At the GGA-PBEsol level, a Pt monomer on Pd(100) shows a nearest-neighbor Pd distance at the lowest-energy site of 2.56 angstrom, an adatom height at the lowest-energy site, relative to the outermost atom of the clean surface of 1.60 angstrom, a Bader charge q in the most favorable site of -0.17 e and an absolute value of the Hirshfeld-projected spin moment on the adatom, most stable site of 0.00 Bohr magnetons.